Computed values

Calculations on SnInCsCl6 (P312, #149) with r2SCAN+rVV10 shifted to the HSE06 gap yield an ordinary refractive index at 589 nm of 1.81 and an index of refraction along c at a wavelength of 589 nm of 1.78.
With r2SCAN+rVV10 shifted to the HSE06 gap, we obtain for VKH2Cl8 (P-1, #2) a refractive index at 589 nm for light polarized at 52° to a of 2.53, a refractive index (589 nm, 30° from c) of 2.55 and a refractive index at 589 nm for light polarized at 35° to b of 3.39.
With r2SCAN+rVV10 shifted to the HSE06 gap, we obtain for C22H44N2O4 (P-1) a refractive index (589 nm, 45° from c) of 1.56, a refractive index at 589 nm for light polarized at 35° to b of 1.61 and a refractive index at 589 nm for light polarized at 16° to a of 1.62.
Calculations on Li4Mn3VP4O16 (Pm, #6) with r2SCAN+U shifted to the HSE06 gap yield a real part of the refractive index for E ∥ b at 589 nm of 1.69, a refractive index (589 nm, 23° from c) of 1.70 and a refractive index at 589 nm for light polarized at 23° to a of 1.71.